Computed values

HgZn3Sb8 (P21) (temperature: 600, bands: hse06, carriers: electrons, doping: 19) was studied in phonons at Γ and the response to a field (r2SCAN+rVV10), where its static dielectric constant used in AMSET equals 15.0.

Cu4TiSe4 (R3m) (temperature: 900, bands: hse06, carriers: electrons, doping: 19) was studied in phonons at Γ and the response to a field (r2SCAN), where its static dielectric constant used in AMSET equals 11.9 and its effective POP energy equals 17 meV.

Within phonons at Γ and the response to a field (r2SCAN+rVV10), CdMgSb4 (F222, No. 22) (temperature: 600, bands: hse06, carriers: electrons, doping: 19) is found to have a static dielectric constant used in AMSET of 20.3 and an effective POP energy of 13 meV.

InScSe2 (R-3m, No. 166) (temperature: 600, bands: hse06, carriers: electrons, doping: 19) was studied in phonons at Γ and the response to a field (r2SCAN+rVV10), where its static dielectric constant used in AMSET equals 40.7 and its effective POP energy equals 19 meV.

NbAu2CuTeSe3 (Cm, No. 8) (temperature: 600, bands: hse06, carriers: electrons, doping: 19) was studied in phonons at Γ and the response to a field (r2SCAN), where its static dielectric constant used in AMSET equals 8.6 and its effective POP energy equals 16 meV.

Bi2In2Na2Sb5As (P21/m, No. 11) (temperature: 600, bands: hse06, carriers: electrons, doping: 19) was studied in phonons at Γ and the response to a field (r2SCAN), where its static dielectric constant used in AMSET equals 18.7 and its effective POP energy equals 12 meV.

HgZnTe2 (Pna21) was studied in phonons at Γ and the response to a field (r2SCAN), where its static dielectric constant used in AMSET equals 15.1 and its effective POP energy equals 14 meV.

Within phonons at Γ and the response to a field (r2SCAN), BePo (P63mc, No. 186) (temperature: 300, bands: hse06, carriers: holes, doping: 19) is found to have a static dielectric constant used in AMSET of 9.5 and an effective POP energy of 57 meV.

Within phonons at Γ and the response to a field (r2SCAN), Si2Te3 (C2, No. 5) (temperature: 600, bands: hse06, carriers: electrons, doping: 19) is found to have a static dielectric constant used in AMSET of 8.4 and an effective POP energy of 27 meV.

Sn3Te2Se (Pnma, No. 62) (temperature: 900, bands: hse06, carriers: holes, doping: 19) was studied in phonons at Γ and the response to a field (r2SCAN+rVV10), where its static dielectric constant used in AMSET equals 36.3 and its effective POP energy equals 17 meV.

Co4Ge3Sb6Te3 (R-3) (temperature: 300, bands: hse06, carriers: electrons, doping: 19) was studied in phonons at Γ and the response to a field (r2SCAN), where its static dielectric constant used in AMSET equals 33.5 and its effective POP energy equals 26 meV.

AlAuGeTe4 (I-4, No. 82) (temperature: 600, bands: hse06, carriers: holes, doping: 19) was studied in phonons at Γ and the response to a field (r2SCAN+rVV10), where its static dielectric constant used in AMSET equals 14.7 and its effective POP energy equals 22 meV.

Within phonons at Γ and the response to a field (r2SCAN), KSrBiTeO6 (P21) (temperature: 300, bands: hse06, carriers: holes, doping: 19) is found to have a static dielectric constant used in AMSET of 24.4 and an effective POP energy of 49 meV.

Within phonons at Γ and the response to a field (r2SCAN), ZrHfSr2N4 (R-3m, No. 166) (temperature: 300, bands: hse06, carriers: electrons, doping: 19) is found to have a static dielectric constant used in AMSET of 133.2 and an effective POP energy of 65 meV.

Within phonons at Γ and the response to a field (r2SCAN), Zr2LaNaN4 (R-3m, No. 166) (temperature: 300, bands: hse06, carriers: electrons, doping: 19) is found to have a static dielectric constant used in AMSET of 39.1 and an effective POP energy of 64 meV.

Ta2Au3Cu3Te8 (R3m, No. 160) (temperature: 600, bands: hse06, carriers: electrons, doping: 19) was studied in phonons at Γ and the response to a field (r2SCAN), where its static dielectric constant used in AMSET equals 9.5 and its effective POP energy equals 12 meV.

Within phonons at Γ and the response to a field (r2SCAN+rVV10), Sr2SbI (R-3m, No. 166) (temperature: 900, bands: hse06, carriers: electrons, doping: 19) is found to have a static dielectric constant used in AMSET of 10.9 and an effective POP energy of 17 meV.

ZnAg2SiTe4 (I-4, No. 82) (temperature: 900, bands: hse06, carriers: holes, doping: 19) was studied in phonons at Γ and the response to a field (r2SCAN+rVV10), where its static dielectric constant used in AMSET equals 11.1 and its effective POP energy equals 22 meV.

Within phonons at Γ and the response to a field (r2SCAN+rVV10), Zn4SbPI2 (I-42m, No. 121) (temperature: 900, bands: hse06, carriers: electrons, doping: 19) is found to have a static dielectric constant used in AMSET of 11.4 and an effective POP energy of 18 meV.

ScAgTe2 (P63mc, No. 186) (temperature: 900, bands: hse06, carriers: holes, doping: 19) was studied in phonons at Γ and the response to a field (r2SCAN), where its static dielectric constant used in AMSET equals 17.9 and its effective POP energy equals 26 meV.

AgThNTe (P4/nmm) (temperature: 600, bands: hse06, carriers: holes, doping: 19) was studied in phonons at Γ and the response to a field (r2SCAN), where its static dielectric constant used in AMSET equals 25.0 and its effective POP energy equals 33 meV.

PtSr4As2 (I-42d, No. 122) (temperature: 600, bands: hse06, carriers: electrons, doping: 19) was studied in phonons at Γ and the response to a field (r2SCAN), where its static dielectric constant used in AMSET equals 24.0 and its effective POP energy equals 17 meV.

Within phonons at Γ and the response to a field (r2SCAN+rVV10), Tl4Si2Te5Se (P21, No. 4) (temperature: 600, bands: hse06, carriers: electrons, doping: 19) is found to have a static dielectric constant used in AMSET of 22.7 and an effective POP energy of 10 meV.

PtBa4P2 (I-42d, No. 122) (temperature: 600, bands: hse06, carriers: electrons, doping: 19) was studied in phonons at Γ and the response to a field (r2SCAN+rVV10), where its static dielectric constant used in AMSET equals 27.0 and its effective POP energy equals 21 meV.

Ba2YMgSb3 (P63/mmc) (temperature: 600, bands: hse06, carriers: electrons, doping: 19) was studied in phonons at Γ and the response to a field (r2SCAN), where its static dielectric constant used in AMSET equals 33.3 and its effective POP energy equals 16 meV.

Pb7Bi4Te13 (P-1) (temperature: 600, carriers: electrons, doping: 19) was studied in phonons at Γ and the response to a field (r2SCAN+rVV10), where its static dielectric constant used in AMSET equals 144.8 and its effective POP energy equals 14 meV.

ZnCdSb2 (Pca21, No. 29) was studied in phonons at Γ and the response to a field (r2SCAN), where its static dielectric constant used in AMSET equals 28.5 and its effective POP energy equals 13 meV.

Within phonons at Γ and the response to a field (r2SCAN+U), Ag3Cu8AuO6 (P-1) is found to have a static dielectric constant used in AMSET of 8.7 and an effective POP energy of 21 meV.

Within phonons at Γ and the response to a field (r2SCAN), Sn5SeS4 (Ama2, No. 40) (temperature: 600, bands: hse06, carriers: holes, doping: 19) is found to have a static dielectric constant used in AMSET of 33.1 and an effective POP energy of 29 meV.

Cd2SbAs (Pca21, No. 29) (temperature: 600, carriers: electrons, doping: 19) was studied in phonons at Γ and the response to a field (r2SCAN+rVV10), where its static dielectric constant used in AMSET equals 29.1 and its effective POP energy equals 11 meV.

CoTaSi (F-43m, No. 216) (temperature: 600, bands: hse06, carriers: holes, doping: 19) was studied in phonons at Γ and the response to a field (r2SCAN), where its static dielectric constant used in AMSET equals 27.4 and its effective POP energy equals 45 meV.

Be3N2 (R3m, No. 160) (temperature: 300, bands: hse06, carriers: electrons, doping: 19) was studied in phonons at Γ and the response to a field (r2SCAN+rVV10), where its static dielectric constant used in AMSET equals 12.8 and its effective POP energy equals 107 meV.